Calculated properties

Task: estimate the M06-SX result for Ca2CuInO3S (P4/nmm, #129) (lattice parameters set to Sr2CuInO3S values).
Answer: threshold energy for strong absorption (10 per micrometer) 3.727 eV, 589 nm reflectivity 14.73 %, n(589 nm) 2.241, extinction coefficient k at 589 nm 0.098, n(193 nm) 2.375 and extinction coefficient k at 193 nm 0.756

Q: What does HSE06 give for Mg2SiS4 (P-3m1)?
A: The threshold energy for strong absorption (10 per micrometer) is 5.167 eV, the 589 nm reflectivity is 14.63 %, the n(589 nm) is 2.239, the extinction coefficient k at 589 nm is 0.000, the n(193 nm) is 3.035 and the extinction coefficient k at 193 nm is 0.976.

Q: What does PBEsol give for BaPbCu2Se2F2 (P4mm, #99)?
A: The threshold energy for strong absorption (10 per micrometer) is 1.526 eV, the 589 nm reflectivity is 27.73 %, the n(589 nm) is 3.070, the extinction coefficient k at 589 nm is 0.653, the n(193 nm) is 1.914 and the extinction coefficient k at 193 nm is 2.051.

As measured, unstrained CdGeP2 (chalcopyrite, I-42d) has a refractive index of 3.15 (at 10600 nm).
Task: estimate the r2SCAN result for chalcopyrite cadmium germanium phosphide (I-42d, #122) (biaxially strained by +0.8% in the (110) plane).
Answer: threshold energy for strong absorption (10 per micrometer) 2.060 eV, 589 nm reflectivity 41.10 %, n(589 nm) 4.482, extinction coefficient k at 589 nm 0.621, n(193 nm) 1.520 and extinction coefficient k at 193 nm 2.449

Q: What does mBJ give for ordered Cd0.5Zn0.5Se0.25Te0.75 (P-4m2, #115)?
A: The threshold energy for strong absorption (10 per micrometer) is 2.935 eV, the 589 nm reflectivity is 23.63 %, the n(589 nm) is 2.888, the extinction coefficient k at 589 nm is 0.103, the n(193 nm) is 1.784 and the extinction coefficient k at 193 nm is 2.074.

Q: What does DD-PBE0 give for Ca2PN3 (Cmce, #64)?
A: The threshold energy for strong absorption (10 per micrometer) is 4.906 eV, the 589 nm reflectivity is 13.23 %, the n(589 nm) is 2.143, the extinction coefficient k at 589 nm is 0.000, the n(193 nm) is 2.566 and the extinction coefficient k at 193 nm is 0.716.

Q: What does GW (G₀W₀@PBEsol) give for LiSbS2 (Pnma, #62) (under 3 GPa)?
A: The threshold energy for strong absorption (10 per micrometer) is 2.842 eV, the 589 nm reflectivity is 26.39 %, the n(589 nm) is 3.113, the extinction coefficient k at 589 nm is 0.000, the n(193 nm) is 1.558 and the extinction coefficient k at 193 nm is 1.946.

Task: estimate the HSE06 result for ZnGaSiN3 (Cc).
Answer: threshold energy for strong absorption (10 per micrometer) 5.610 eV, 589 nm reflectivity 13.39 %, n(589 nm) 2.154, extinction coefficient k at 589 nm 0.000, n(193 nm) 2.846 and extinction coefficient k at 193 nm 0.351

When Ba3Al2O6 (Pa-3) is measured, the refractive index is 1.735 (at 589 nm).
Q: What does HSE06 give for Ba3Al2O6 (I4/mmm, #139)?
A: The threshold energy for strong absorption (10 per micrometer) is 5.453 eV, the 589 nm reflectivity is 9.768 %, the n(589 nm) is 1.909, the extinction coefficient k at 589 nm is 0.000, the n(193 nm) is 2.184 and the extinction coefficient k at 193 nm is 0.240.

Q: What does HSE06 give for ordered Mg0.5Zn0.5SiO3 (P3m1, #156) (lattice parameters set to CdZnSi2O6 values)?
A: The threshold energy for strong absorption (10 per micrometer) is 4.428 eV, the 589 nm reflectivity is 10.00 %, the n(589 nm) is 1.925, the extinction coefficient k at 589 nm is 0.000, the n(193 nm) is 1.887 and the extinction coefficient k at 193 nm is 0.368.

Task: estimate the HSE06 result for ScInSe2O8 (P-3m1).
Answer: threshold energy for strong absorption (10 per micrometer) 5.074 eV, 589 nm reflectivity 8.280 %, n(589 nm) 1.808, extinction coefficient k at 589 nm 0.000, n(193 nm) 2.608 and extinction coefficient k at 193 nm 0.255

When unstrained MgO (Fm-3m) is measured, the refractive index is 1.715 (at 1529.52 nm, 296.45 K).
Q: What does HSE06 give for MgO (P3m1) (on the lattice of ZnO)?
A: The threshold energy for strong absorption (10 per micrometer) is 5.650 eV, the 589 nm reflectivity is 5.678 %, the n(589 nm) is 1.626, the extinction coefficient k at 589 nm is 0.000, the n(193 nm) is 1.855 and the extinction coefficient k at 193 nm is 0.249.

Q: What does B3PW91 give for BeCu2GeS4 (Aem2, #39)?
A: The threshold energy for strong absorption (10 per micrometer) is 3.113 eV, the 589 nm reflectivity is 22.07 %, the n(589 nm) is 2.772, the extinction coefficient k at 589 nm is 0.000, the n(193 nm) is 2.796 and the extinction coefficient k at 193 nm is 1.089.

Q: What does r2SCAN give for Ag2CdSiS2Se2 (C2, #5) (biaxially strained by -0.8% in the (001) plane)?
A: The threshold energy for strong absorption (10 per micrometer) is 2.789 eV, the 589 nm reflectivity is 22.79 %, the n(589 nm) is 2.814, the extinction coefficient k at 589 nm is 0.174, the n(193 nm) is 2.201 and the extinction coefficient k at 193 nm is 1.514.

Q: What does PBEsol give for Sc2MnTeO8 (Cmmm, #65) (alternating spin-up and spin-down (001) planes)?
A: The threshold energy for strong absorption (10 per micrometer) is 2.468 eV, the 589 nm reflectivity is 23.58 %, the n(589 nm) is 2.867, the extinction coefficient k at 589 nm is 0.231, the n(193 nm) is 1.636 and the extinction coefficient k at 193 nm is 1.379.

Q: What does HSE06 give for La2ScAlO6 (I4/m, #87)?
A: The threshold energy for strong absorption (10 per micrometer) is 6.638 eV, the 589 nm reflectivity is 11.72 %, the n(589 nm) is 2.041, the extinction coefficient k at 589 nm is 0.000, the n(193 nm) is 2.679 and the extinction coefficient k at 193 nm is 0.090.

Q: What does GW (G₀W₀@HSE06) give for MgCdZnSe3 (P63mc, #186) (under 6 GPa)?
A: The threshold energy for strong absorption (10 per micrometer) is 4.281 eV, the 589 nm reflectivity is 16.13 %, the n(589 nm) is 2.343, the extinction coefficient k at 589 nm is 0.000, the n(193 nm) is 2.917 and the extinction coefficient k at 193 nm is 1.448.

Task: estimate the HSE12 result for MgGa2Te4 (C2, #5).
Answer: threshold energy for strong absorption (10 per micrometer) 2.913 eV, 589 nm reflectivity 24.82 %, n(589 nm) 2.985, extinction coefficient k at 589 nm 0.000, n(193 nm) 2.016 and extinction coefficient k at 193 nm 2.495

Q: What does r2SCAN give for As4GeS8 (F-43m, #216) (under 4.5 GPa)?
A: The threshold energy for strong absorption (10 per micrometer) is 1.862 eV, the 589 nm reflectivity is 40.13 %, the n(589 nm) is 4.255, the extinction coefficient k at 589 nm is 0.902, the n(193 nm) is 1.712 and the extinction coefficient k at 193 nm is 2.193.

In experiments on unstrained SnS (orthorhombic), the refractive index is 3.6 (single crystal, infrared, extrapolated to zero wavelength, excluding lattice and free-carrier parts, infrared reflection).
Task: estimate the SCAN result for beta-SnS (Cmcm) (-0.8% uniaxial strain along [010]).
Answer: threshold energy for strong absorption (10 per micrometer) 1.407 eV, 589 nm reflectivity 50.65 %, n(589 nm) 5.247, extinction coefficient k at 589 nm 1.871, n(193 nm) 1.258 and extinction coefficient k at 193 nm 2.147

Q: What does TASK give for KSrAs (P4/nmm, #129)?
A: The threshold energy for strong absorption (10 per micrometer) is 3.575 eV, the 589 nm reflectivity is 13.45 %, the n(589 nm) is 2.158, the extinction coefficient k at 589 nm is 0.000, the n(193 nm) is 1.277 and the extinction coefficient k at 193 nm is 1.414.

Task: estimate the r2SCAN result for Ag2GeSTe2 (Cmc21) (-1.6% uniaxial strain along [100]).
Answer: threshold energy for strong absorption (10 per micrometer) 0.947 eV, 589 nm reflectivity 30.00 %, n(589 nm) 2.900, extinction coefficient k at 589 nm 1.167, n(193 nm) 1.781 and extinction coefficient k at 193 nm 2.004

Q: What does M05-2X give for InSbSSe2 (P3m1, #156) (+1% strain applied along the [11-20] axis)?
A: The threshold energy for strong absorption (10 per micrometer) is 3.638 eV, the 589 nm reflectivity is 27.19 %, the n(589 nm) is 3.179, the extinction coefficient k at 589 nm is 0.000, the n(193 nm) is 2.309 and the extinction coefficient k at 193 nm is 3.431.

Q: What does B1WC give for LuTiNO2 (Imma, #74)?
A: The threshold energy for strong absorption (10 per micrometer) is 2.563 eV, the 589 nm reflectivity is 25.88 %, the n(589 nm) is 3.058, the extinction coefficient k at 589 nm is 0.191, the n(193 nm) is 2.630 and the extinction coefficient k at 193 nm is 1.157.

Q: What does B1WC give for ordered Mg0.5Zn0.25Cd0.25O (P1, #1) (P1-ordered)?
A: The threshold energy for strong absorption (10 per micrometer) is 4.337 eV, the 589 nm reflectivity is 10.15 %, the n(589 nm) is 1.935, the extinction coefficient k at 589 nm is 0.000, the n(193 nm) is 2.132 and the extinction coefficient k at 193 nm is 0.516.

Q: What does PBEsol give for BaMg3Ge8O20 (Pm, #6)?
A: The threshold energy for strong absorption (10 per micrometer) is 4.170 eV, the 589 nm reflectivity is 12.55 %, the n(589 nm) is 2.097, the extinction coefficient k at 589 nm is 0.000, the n(193 nm) is 2.157 and the extinction coefficient k at 193 nm is 0.616.

Q: What does r2SCAN+rVV10 give for NaScW2O8 (P-3m1, #164) (lattice parameters set to NaAlW2O8 values)?
A: The threshold energy for strong absorption (10 per micrometer) is 4.916 eV, the 589 nm reflectivity is 11.21 %, the n(589 nm) is 2.007, the extinction coefficient k at 589 nm is 0.000, the n(193 nm) is 2.066 and the extinction coefficient k at 193 nm is 1.218.

Task: estimate the r2SCANh result for ordered Li2Sn0.5Si0.5S3 (P1, #1) (uniaxial strain ∥ [100]: +4.5%, transverse dimensions constant).
Answer: threshold energy for strong absorption (10 per micrometer) 3.675 eV, 589 nm reflectivity 13.79 %, n(589 nm) 2.181, extinction coefficient k at 589 nm 0.000, n(193 nm) 2.524 and extinction coefficient k at 193 nm 1.190

Task: estimate the SCAN0 result for SrGe3Te4 (Pm, #6).
Answer: threshold energy for strong absorption (10 per micrometer) 1.980 eV, 589 nm reflectivity 44.84 %, n(589 nm) 4.890, extinction coefficient k at 589 nm 0.876, n(193 nm) 1.421 and extinction coefficient k at 193 nm 2.285

Task: estimate the r2SCAN+rVV10 result for MgAl2GeO6 (R-3, #148).
Answer: threshold energy for strong absorption (10 per micrometer) 6.266 eV, 589 nm reflectivity 7.293 %, n(589 nm) 1.740, extinction coefficient k at 589 nm 0.000, n(193 nm) 2.034 and extinction coefficient k at 193 nm 0.188

Experimentally, unstrained BaO (Fm-3m) has a refractive index of 1.98 (at 589 nm, made by fusion).
Q: What does GW (G₀W₀@PBEsol) give for NiAs-type barium oxide (biaxially strained by -2.4% in the (11-20) plane)?
A: The threshold energy for strong absorption (10 per micrometer) is 4.855 eV, the 589 nm reflectivity is 12.01 %, the n(589 nm) is 2.061, the extinction coefficient k at 589 nm is 0.000, the n(193 nm) is 2.324 and the extinction coefficient k at 193 nm is 0.796.

As measured, unstrained MgSiO3 (enstatite) has a refractive index of 1.66 (at 589 nm, single listed value).
Task: estimate the HSE06 result for high-pressure clinoenstatite (magnesium metasilicate) ((100) in-plane biaxial strain of +2%, no out-of-plane cell relaxation).
Answer: threshold energy for strong absorption (10 per micrometer) 7.833 eV, 589 nm reflectivity 5.518 %, n(589 nm) 1.614, extinction coefficient k at 589 nm 0.000, n(193 nm) 1.785 and extinction coefficient k at 193 nm 0.004